Calculated properties

Crystal & System & Functional & Remark & V_O filling energy per ½F2 (charge 0 vacant, +1 occupied, εF at the CBM, negative if energy is released) [eV] & V_O filling energy per ½F2 (charge +2 vacant, +1 occupied, εF at the CBM, negative if energy is released) [eV] \\
\hline
F on O's site in amorphous InGaZnO4 (cooled at 3 K/ps) & at an O site originally bonded to Ga at 1.82 Å, Zn at 1.91 Å, In at 2.07 Å & HSE06 (relaxed in HSE06) & a learned potential made the glass; not checked against measurements; one site in one model & -3.86 & -5.56 \\